r²SCAN+rVV10 gives Bi1 Cs2 La1 Se4 (space group P2/m, #10) a volume of 34.7 Å³ per atom.
DFT (r2SCAN) predicts that Ge3 In1 Sr3 (space group C2/m, #12) has a volume of 28.2 Å³ per atom.
DFT (r2SCAN) predicts that Cr5Ni5Rh2 (space group C2/m) has a volume of 12.1 Å³ per atom.
DFT (r2SCAN) predicts that Mn2 Pt1 Ti3 (space group P4/mmm, #123) has a volume of 13.8 Å³ per atom.